First-principles data

S substituting for N (next to 1 Ge and 2 Si) in GeSiN2O [Pmm2] (1 in 16) was studied in DFT (LDA) (remark: doubtful: it includes the strain energy of another functional's geometry), where its ΔE_sub equals 2.6 eV.
A (110)-oriented surface of RbK2P [Fm-3m] (slab thickness = 16.8 Å) was studied in r2SCAN+SOC, where its ionization potential (IP) equals 2.4 eV.
Within DFT (LDA), the (100) surface of SrPdP [I41md] (10.5 Å film) is found to have an electron work function of 2.9 eV.
Within MS0, a (110)-oriented surface of RbInPo [Cmcm] (slab thickness = 8.9 Å) is found to have a computed energy band gap of 0.4 eV.
Substitutional N on the O site (site 4 of 4) in Sc2TaNbO8 [C2] (1/32 substitution) was studied in DFT-PBEsol (remark: doubtful: this method may have relaxed the cell to another structure than the given one), where its ΔE_sub equals 5.4 eV.
The (100) surface of La2Pd2Sn [P4/mbm] (11.7 Å film) was studied in hybrid DFT (HSE06) (remark: doubtful: it includes the strain energy of another functional's geometry), where its specific surface energy equals 1.1 J/m^2.
Within HISS+SOC, a (10-10)-oriented surface of RbMo3Se3 [P63/m] (slab thickness = 8.0 Å) (remark: doubtful) is found to have an electron work function of 3.3 eV.
Within rVV10, a two-dimensional crystal of VSCl [C2/m] (1-layer) is found to have a ΔHf of -1.2 eV/atom.